First-principles data

rev-vdW-DF2 gives atomic Cl on mixed-terminated (Al/Rh) RhAl(110) precovered with 5.9 AlCl species per nm² (surface cell area 1.01 nm²) (remark: an adsorbed state may be short-lived) a shortest bond from adsorbate Cl to surface Al of 2.44 Å and a shortest bond from adsorbate Cl to surface Rh of 2.57 Å.